{"compound": "Cs2CdTiTe4", "space_group": "#121", "method": "r2SCAN", "bulk modulus [GPa]": 17}
{"compound": "NaSrAs", "space_group": "P63/mmc", "method": "HSEsol", "calculated least direct gap [eV]": 1.34, "density [g/cm³]": 3.94, "energy above competing phases [meV/atom]": 81}
{"compound": "NaNpO2(BO3)", "space_group": "#194", "method": "r2SCAN", "calculated least direct gap [eV]": 1.09}
{"compound": "K2LiDyBr6", "space_group": "R3", "method": "r2SCAN+rVV10", "remark": "4f levels left out", "calculated band gap [eV]": 5.0}
{"compound": "orthorhombic YNiO3", "method": "PBE", "net magnetic moment [μB/atom]": 0.2}
{"compound": "BaHgZn", "space_group": "#62", "method": "r2SCAN", "density [g/cm³]": 7.87, "energy above competing phases [meV/atom]": 60, "cohesive energy [eV/atom]": 1.72, "states at Fermi level [per eV per atom]": 0.46}
{"compound": "CsPbO(CO3)", "space_group": "#1", "method": "r2SCAN", "calculated least direct gap [eV]": 1.67}
{"compound": "TiMn6Ir6", "space_group": "#65", "method": "r2SCAN", "density [g/cm³]": 13.85, "energy above competing phases [meV/atom]": 63, "cohesive energy [eV/atom]": 5.63, "states at Fermi level [per eV per atom]": 0.45}
{"compound": "LiZnAl3P4", "space_group": "#115", "method": "r2SCANh", "formation energy [eV/atom]": -0.7}
{"compound": "La4Pd5Bi4", "space_group": "#215", "method": "r2SCAN", "density [g/cm³]": 9.41, "energy above competing phases [meV/atom]": 56, "cohesive energy [eV/atom]": 4.47, "states at Fermi level [per eV per atom]": 0.11}
{"compound": "UO2F2", "space_group": "#166", "method": "r2SCAN+rVV10", "calculated least direct gap [eV]": 2.72}
{"compound": "RbCd4S4Br", "space_group": "#156", "method": "r2SCAN", "volume [Å³/atom]": 28}
{"compound": "ZrNi3", "space_group": "#59", "expt.": "ZrNi3 (P63/mmc): density = 8.3 g/cm³", "method": "PBE", "density [g/cm³]": 8.34, "energy above competing phases [meV/atom]": 44, "cohesive energy [eV/atom]": 5.55, "states at Fermi level [per eV per atom]": 0.47}
{"compound": "CsRbGa2S4", "space_group": "#5", "method": "PBE", "density [g/cm³]": 3.16, "energy above competing phases [meV/atom]": 15, "cohesive energy [eV/atom]": 3.42}
{"compound": "cubic perovskite CsCaCl3", "space_group": "Pm-3m", "method": "r2SCAN", "calculated band gap [eV]": 6.1}
{"compound": "GdPdSn", "space_group": "#189", "method": "PBE", "largest atomic moment [μB]": 6.97, "magnetisation [T]": 0.00, "size of the spin polarisation at Fermi level [%]": 0.0, "lead of parallel spins over the best other order [meV per magnetic atom]": -3}
{"compound": "La2IrSi", "space_group": "#38", "method": "r2SCAN", "volume [Å³/atom]": 25}
{"compound": "Na2SnGeF6", "space_group": "#6", "method": "evGW0 from PBE", "least direct gap by evGW0 [eV]": 6.67}
{"compound": "HgXe", "space_group": "#221", "method": "DD-RSH-CAM with spin-orbit coupling", "calculated band gap [eV]": 4.7}
{"compound": "KCrFeP2", "space_group": "#129", "method": "r2SCAN", "volume [Å³/atom]": 20}
{"compound": "TmPt2Sn", "space_group": "Fm-3m", "method": "PBE", "volume [Å³/atom]": 19}
{"compound": "Li4PdO4", "space_group": "#12", "method": "r2SCAN", "calculated band gap [eV]": 1.5}
{"compound": "LiBH4", "space_group": "#36", "method": "r2SCAN", "net magnetic moment [μB/atom]": 0.0}
{"compound": "IrSiP", "space_group": "Pmn21", "method": "r2SCAN", "mass that the first step takes up as O2 [%]": 2.1}